Calculated properties

- Cd2AsH (P4/mmm): DFT (r2SCAN) formation enthalpy 0.14 eV/atom
- Al4PAs2Sb (R3m): r2SCAN+D4 formation enthalpy -0.50 eV/atom
- Sr2SnZrO6 (P4/mmm): MACE-MPA-0 (machine-learned potential) formation enthalpy -2.85 eV/atom
- MgHgS2 (R3m): DFT (LDA) formation enthalpy -0.87 eV/atom